Calculations on the etch step (*Si)(*SiH)2Si• + XeF2(g) → (*Si)(*SiH)2SiF + XeF(g) (the dangling bond taking F from XeF2) on Si(110) with a single hydrogen atom chemisorbed on each first-layer silicon atom (1.25 nm² cell) with transition-state theory on RPBE//r2SCAN+rVV10 (remark: r2SCAN+rVV10 missed its lab check on barriers; a barrierless path may exist; semilocal DFT tends to lower or remove radicals' barriers) yield a log10(r/s⁻¹) for barrier crossing per vacant site from the gas at 1 Torr and 250 °C of 0.3 and a log10(r/s⁻¹) for barrier crossing per vacant site from the gas at 1 Torr and 600 °C of 1.5.

With transition-state theory on RPBE//r2SCAN+rVV10, we obtain for the etch step (*O)SiF3 + H2O(g) → *OH + SiF3(OH)(g) (H2O breaking the last Si-O back bond; once the site has reacted with 2 HF) on α-cristobalite SiO2(101) with 4.9 NH2 per 100 Å² (1.63 nm² cell) (remark: r2SCAN+rVV10 missed its lab check on barriers; the surface is metastable, as it has a lower form) a log10(r/s⁻¹) for barrier crossing per vacant site from the gas at 1 Torr and 25 °C of -18.4, a log10(r/s⁻¹) for barrier crossing per vacant site from the gas at 1 Torr and 250 °C of -10.0 and a log10(r/s⁻¹) for barrier crossing per vacant site from the gas at 1 Torr and 600 °C of -5.5.

With transition-state theory on HSE06-D3(BJ)//r2SCAN+rVV10, we obtain for the etch step (*Ge)2(*GeH)Ge• + C2F6(g) → (*Ge)2(*GeH)GeF + CF3(CF2)(g) (the dangling bond taking F from C2F6) on (2×1)-reconstructed Ge(100) surface with each dimer atom capped by a single H (1.28 nm² cell) (remark: this method missed its lab check on barriers; semilocal DFT tends to lower or remove radicals' barriers) a log10(r/s⁻¹) for barrier crossing per vacant site from the gas at 1 Torr and 25 °C of -20.3, a log10(r/s⁻¹) for barrier crossing per vacant site from the gas at 1 Torr and 250 °C of -10.4, a log10(r/s⁻¹) for barrier crossing per vacant site from the gas at 1 Torr and 600 °C of -4.9, a decadic logarithm of the barrier-crossing rate constant in s⁻¹ from the adsorbed state at 25 °C of -12.0 and a decadic logarithm of the barrier-crossing rate constant in s⁻¹ from the adsorbed state at 250 °C of -1.2.